{"compound": "amorphous oxide of Ga and Zn in the atomic ratio 2:1", "system": "O atom (bonded to 2 Ga and 2 Zn; 3.61 Å from the defect) at an O vacancy holding one H (charge -1; as H on metal; the missing O was bonded to 3 Ga; nearest metals Ga at 1.9 Å, Ga at 1.9 Å, Ga at 2.3 Å, Zn at 3.2 Å and Ga at 3.3 Å)", "method": "r²SCAN", "remark": "not checked against measurements; a learned potential made the glass; metals trap two of the electrons, and in HSE06 such forms are almost never as stable as charge +1; without the cell's charged background, about 0.2 eV higher per unit of positive charge; with the core hole its sign may differ", "initial-state O 1s binding-energy shift (relative to its element's mean in the defect-free film) [eV]": 0.17, "initial-state O 1s binding-energy shift (relative to the same atom without the defect) [eV]": 0.31}
{"compound": "low-density amorphous InGaZnO4 (5.24 g/cm³)", "system": "O atom (bonded to 1 In, 1 Ga and 1 Zn; 3.85 Å from the defect) at interstitial H (charge +1; as a hydroxyl; nearest metals Ga at 2.5 Å, Zn at 2.7 Å, In at 2.9 Å, Ga at 3.0 Å and In at 3.0 Å)", "method": "r²SCAN", "remark": "not checked against measurements; a learned potential made the glass; without the cell's charged background, about 0.2 eV higher per unit of positive charge; with the core hole its sign may differ", "initial-state O 1s binding-energy shift (relative to its element's mean in the defect-free film) [eV]": 0.01, "initial-state O 1s binding-energy shift (relative to the same atom without the defect) [eV]": 0.10}
{"compound": "amorphous multicomponent oxide with In, Ga and Zn cations in a mole ratio of 4:2:3", "system": "O atom (bonded to 2 In and 2 Zn; 3.18 Å from the defect) at an O vacancy holding one H (charge -1; as H on metal; the missing O was bonded to 2 In and 2 Ga; nearest metals In at 1.5 Å, Zn at 1.7 Å, In at 2.3 Å, Ga at 2.8 Å and Ga at 3.7 Å)", "method": "r²SCAN", "remark": "not checked against measurements; a learned potential made the glass; metals trap two of the electrons, and in HSE06 such forms are almost never as stable as charge +1; without the cell's charged background, about 0.2 eV higher per unit of positive charge; with the core hole its sign may differ", "initial-state O 1s binding-energy shift (relative to its element's mean in the defect-free film) [eV]": -0.28, "initial-state O 1s binding-energy shift (relative to the same atom without the defect) [eV]": 0.06}
{"compound": "amorphous In-Ga-Zn oxide (In:Ga:Zn = 5:1:3)", "system": "O atom (bonded to 3 In and 1 Ga; 3.13 Å from the defect) at an O vacancy (charge 0; the missing O was bonded to 3 In and 1 Zn; nearest metals In at 1.7 Å, In at 1.8 Å, In at 2.7 Å, Zn at 2.7 Å and In at 3.6 Å)", "method": "r²SCAN", "remark": "not checked against measurements; a learned potential made the glass; with the core hole its sign may differ", "initial-state O 1s binding-energy shift (relative to its element's mean in the defect-free film) [eV]": -0.14, "initial-state O 1s binding-energy shift (relative to the same atom without the defect) [eV]": 0.09}
{"compound": "amorphous multicomponent oxide with In, Ga and Zn cations in a mole ratio of 2:2:1", "system": "O atom (bonded to 2 In, 1 Ga and 1 Zn; 3.35 Å from the defect) at interstitial H (charge -1; as a hydroxyl; nearest metals Ga at 2.3 Å, In at 2.5 Å, In at 2.7 Å, In at 2.9 Å and Zn at 3.2 Å)", "method": "r²SCAN", "remark": "not checked against measurements; a learned potential made the glass; metals trap two of the electrons, and in HSE06 such forms are almost never as stable as charge +1; without the cell's charged background, about 0.2 eV higher per unit of positive charge; with the core hole its sign may differ", "initial-state O 1s binding-energy shift (relative to its element's mean in the defect-free film) [eV]": 0.26, "initial-state O 1s binding-energy shift (relative to the same atom without the defect) [eV]": 0.17}
{"compound": "amorphous oxide of In and Zn in the atomic ratio 1:2", "system": "O atom (bonded to 4 In; 3.40 Å from the defect) at interstitial H (charge +1; as a hydroxyl; nearest metals Zn at 2.5 Å, Zn at 2.5 Å, In at 2.7 Å, In at 2.9 Å and Zn at 3.1 Å)", "method": "r²SCAN", "remark": "not checked against measurements; a learned potential made the glass; includes a lasting rearrangement of the glass; without the cell's charged background, about 0.2 eV higher per unit of positive charge; with the core hole its sign may differ", "initial-state O 1s binding-energy shift (relative to its element's mean in the defect-free film) [eV]": 0.24, "initial-state O 1s binding-energy shift (relative to the same atom without the defect) [eV]": 0.10}
{"compound": "amorphous In-Ga-Zn oxide (In:Ga:Zn = 1:2:1)", "system": "O atom (bonded to 2 In, 1 Ga and 1 Zn; 2.94 Å from the defect) at an O vacancy (charge 0; the missing O was bonded to 1 Ga and 3 Zn; nearest metals Zn at 1.5 Å, Zn at 1.6 Å, Zn at 1.6 Å, Ga at 2.7 Å and In at 3.5 Å)", "method": "r²SCAN", "remark": "not checked against measurements; a learned potential made the glass; with the core hole its sign may differ", "initial-state O 1s binding-energy shift (relative to its element's mean in the defect-free film) [eV]": -0.36, "initial-state O 1s binding-energy shift (relative to the same atom without the defect) [eV]": -0.09}
{"compound": "amorphous In-Ga-Zn oxide (In:Ga:Zn = 2:1:1)", "system": "O atom (bonded to 2 In and 2 Zn; to 2 In and 1 Zn without the defect; 2.93 Å from the defect) at interstitial H (charge -1; as H on metal; nearest metals Ga at 1.6 Å, Zn at 2.4 Å, In at 2.7 Å, In at 3.3 Å and In at 3.3 Å)", "method": "r²SCAN", "remark": "not checked against measurements; a learned potential made the glass; usually not the lowest form at this charge; without the cell's charged background, about 0.2 eV higher per unit of positive charge; with the core hole its sign may differ", "initial-state O 1s binding-energy shift (relative to its element's mean in the defect-free film) [eV]": -0.07, "initial-state O 1s binding-energy shift (relative to the same atom without the defect) [eV]": 0.09}